Calculated properties

- diamond cubic silicon (Fd-3m, #227), Vac_{Si}–Ga_{Si}, charge -1, spin 1, about C3v symmetry, nucleus: Si with 4 Si at 2.36 to 2.37 Å, 3.98 Å from the atom with the most spin, mean of 3 alike: DD-PBE0 on HSE06 geometries (remark: the isotropic part lacks core polarization) A_iso(²⁹Si) -9.99 MHz, ²⁹Si anisotropic hyperfine parameter b (with A∥ = a + 2b) -1.63 MHz
- beta-silicon nitride, Au_{i}, charge 0, spin 1/2, about C3h symmetry, nucleus: Si with 4 N at 1.73 to 1.77 Å, 2.7 Å from the atom with the most spin, mean of 3 alike: DD-PBE0 on HSE06 geometries (remark: the isotropic part lacks core polarization) A_iso(²⁹Si) 3.34 MHz, ²⁹Si anisotropic hyperfine parameter b (with A∥ = a + 2b) -0.64 MHz
- 4H-silicon carbide, Cu_{Si}, 4H polytype, charge 0, spin 3/2, on the hexagonal site of Si, about C3v symmetry, nucleus: Si with 4 C at 1.86 to 1.89 Å, 3.09 Å from the atom with the most spin, mean of 6 alike: DD-PBE0 on HSE06 geometries (remark: the isotropic part lacks core polarization) A_iso(²⁹Si) 4.25 MHz, ²⁹Si anisotropic hyperfine parameter b (with A∥ = a + 2b) -0.55 MHz